First-principles data

Compound; Space group; Case; Theory; Formation energy per atom [eV per atom]
B10 C4 Ca3; Amm2, no. 38; NM calculation; r2SCAN; -0.36